WRu3 (100) (space group #139), 5.7 Å thick film
functional: PBEsol
work function: 4.89 eV

Zr2Ti4MoN7 (001) (space group #12), 13.5 Å thick film
functional: MS0
work function: 2.11 eV